With MACE-MPA-0 (machine-learned potential), we obtain for monoclinic Ca-Mg-Zn compound CaMg₃Zn in P2₁/m, No. 11 an energy of formation of -0.12 eV/atom.
With DFT-r2SCAN, we obtain for BaMg5Pt2 in Immm an energy of formation of -0.61 eV/atom.
Calculations on BaZnAl2 in R-3m with r²SCAN+D3(BJ)-ATM yield an energy of formation of -0.19 eV/atom.
With DFT-HSE06, we obtain for La8AsP3Se4 in C2 (remark: doubtful: it includes the strain energy of another functional's geometry) an energy of formation of -2.08 eV/atom.
Calculations on Nb6Mo5Rh in Immm with DFT-r2SCAN yield an energy of formation of -0.21 eV/atom.
Calculations on orthorhombic La-Y-Hf compound LaY₃Hf₃ in Amm2, No. 38 with DFT-r2SCAN yield an energy of formation of 0.16 eV/atom.
With SevenNet-l3i5 (machine-learned potential), we obtain for monoclinic Ir-Bi compound IrBi₂ in C2/m, No. 12 an energy of formation of -0.01 eV/atom.
With WC, we obtain for monoclinic beryllium zinc mercury telluride BeZn₂Hg₂Te₅ in Pm, No. 6 (remark: doubtful: it includes the strain energy of another functional's geometry) an energy of formation of -0.22 eV/atom.
With OFR2, we obtain for L12 TiAl3 in Pm-3m an energy of formation of -0.39 eV/atom. In experiments on TiAl3 (I4/mmm), the formation enthalpy is -145.6 kJ/mol (300 K).
With DFT-PBEsol, we obtain for RuPtNi2 in I-4m2 an energy of formation of 0.01 eV/atom.
With optB88-vdW, we obtain for NiPdCu4Zn6 in I4/mmm (remark: doubtful: it includes the strain energy of another functional's geometry) an energy of formation of -0.15 eV/atom.
Calculations on monoclinic Pt-In-Ga compound Pt₁₀In₅Ga in P2/m, No. 10 with GAM yield an energy of formation of -0.53 eV/atom.
With DFT-HSE06, we obtain for Sc3Ru2IrAl3 in P-62m (remark: doubtful: it includes the strain energy of another functional's geometry) an energy of formation of -0.80 eV/atom.
With PET-MAD-S 1.6+D3(BJ) (machine-learned potential), we obtain for monoclinic SrCa₅SeTe₅ in Cm, No. 8 an energy of formation of -2.04 eV/atom.
With SevenNet-0 (machine-learned potential), we obtain for rhombohedral K₂O₆IBr in R3m, No. 160 an energy of formation of -0.87 eV/atom.
Calculations on Bi2Ge2O7 in C2/m with DFT-r2SCAN yield an energy of formation of -1.62 eV/atom.
Calculations on orthorhombic Mn-W-Cr-Fe compound Mn₁₂W₂CrFe in Imm2, No. 44 with DFT-PBEsol yield an energy of formation of 0.08 eV/atom.
With DFT-PBEsol, we obtain for LaZn2In in Pmma an energy of formation of -0.39 eV/atom.
With DFT-PBEsol, we obtain for C54 titanium disilicide an energy of formation of -0.66 eV/atom. Experimentally, TiSi2 (Fddd) has a formation enthalpy of -42.9 kcal/mol (orthorhombic).
With DFT-r2SCAN, we obtain for tetragonal beryllium cadmium mercury telluride BeCd₂HgTe₄ in I4̄2m, No. 121 an energy of formation of -0.43 eV/atom.
With DFT-HSE06, we obtain for Ti5O9 in P-1 (remark: doubtful: it includes the strain energy of another functional's geometry) an energy of formation of -3.15 eV/atom. Experiment gives Ti5O9 (P-1) a formation enthalpy of -4319.5 kJ/mol (298 K).
Calculations on orthorhombic Au₂GeSb in Pmmn, No. 59 with DFT-PBEsol yield an energy of formation of 0.00 eV/atom.
Calculations on monoclinic Ca-Cu-Ni compound Ca₈Cu₃Ni in Pm, No. 6 with DFT-r2SCAN yield an energy of formation of -0.08 eV/atom.
With DFT-HSE06, we obtain for RuIr4 in R-3m (remark: doubtful: it includes the strain energy of another functional's geometry) an energy of formation of 0.00 eV/atom.
Calculations on monoclinic Sr₄Si₃GeF₄ in Pm, No. 6 with DFT-HSE06 yield an energy of formation of -2.20 eV/atom.
With DFT-HSE06, we obtain for monoclinic lanthanum yttrium iridium oxide LaY₅Ir₂O₁₄ in C2/m, No. 12 (remark: doubtful: it includes the strain energy of another functional's geometry) an energy of formation of -2.77 eV/atom.
With DFT-HSE06, we obtain for Rh3Zn2Al in Cmmm (remark: doubtful: it includes the strain energy of another functional's geometry) an energy of formation of -0.87 eV/atom.
With DFT-r2SCAN, we obtain for SrLiBiTe3 in P21/m an energy of formation of -1.04 eV/atom.
With DFT-PBEsol, we obtain for rhombohedral CsLi₃Ta₃NbS₁₂ in R3̄, No. 148 an energy of formation of -1.00 eV/atom.
With DFT-r2SCAN, we obtain for MnP-type nickel monosilicide in Pnma, No. 62 an energy of formation of -0.48 eV/atom. In the lab, NiSi (Pnma) shows a formation enthalpy of -89.6 kJ/mol (298 K).
With DFT-HSE06, we obtain for monoclinic niobium titanium carbide Nb₅TiC₆ in C2/m, No. 12 (remark: doubtful: it includes the strain energy of another functional's geometry) an energy of formation of -0.76 eV/atom.
Calculations on orthorhombic KRbGeI₄ in Cmcm, No. 63 with DFT-r2SCAN yield an energy of formation of -1.21 eV/atom.